DFT results

[hybrid DFT (HSE06)] N2O4 (space group Im-3): calculated Eg = 4.60 eV
[DFT (r2SCAN)] Ti15VSi16 (space group Cm): crystallographic density Dx = 4.32 g/cm3, decomposition energy (negative if stable) = 16 meV atom⁻¹, E_coh per atom = 5.44 eV atom⁻¹, density of states at the Fermi level = 0.30 per eV per atom